Simulation summary

At the DFT-r2SCAN level, Nb5B2P (Fmmm) shows a lattice constant a of 8.774 Å, a lattice constant b of 8.775 Å and a lattice constant c of 11.53 Å. According to DFT-r2SCAN, Ir substituting for Si in Ba3SiO5 (I4/mcm) (1 in 4) has a calculated gap between filled and empty levels of 0.674 eV. At the DFT-r2SCAN level, La2CoNiN (P4/mmm) shows a lattice constant a of 5.187 Å and a lattice constant c of 3.528 Å. At the DFT-r2SCAN level, a gallium-for-germanium substitution (Ga_Ge) in CaScCu2Ge2 (P-3m1) (25% Ga) shows a density of states within about 0.4 eV of the Fermi level of 0.346 states/eV per atom. According to DSH, a gallium-for-magnesium substitution (Ga_Mg) (site 3 of 3) in ordered MgS0.25Te0.75 (Pmn2_1) (1 in 16) has a calculated widest gap near the Fermi level of 1.814 eV, a calculated gap between filled and empty levels of 1.075 eV, a net spin moment of the cell of 1 μB and a largest spin moment on one atom of 0.251 μB. According to PBE0, Mo substituting for Sn in chalcopyrite CdSnAs2 (I-42d) (1 in 8) has a calculated widest gap near the Fermi level of 1.170 eV, a calculated gap between filled and empty levels of 1.170 eV, a net spin moment of the cell of 2 μB and a largest spin moment on one atom of 1.488 μB. When undoped CdSnAs2 (chalcopyrite, I-42d) is measured, the band gap is 0.26 eV. At the MS-B86bl level, Sn3Si2 (Imma) shows a density of states within about 0.4 eV of the Fermi level of 0.089 states/eV per atom. According to DFT-r2SCAN, a magnesium-for-yttrium substitution (Mg_Y) in YHOS (P2_1/m) (1 in 8) has a calculated widest gap near the Fermi level of 3.032 eV and a calculated gap between filled and empty levels of 0.000 eV.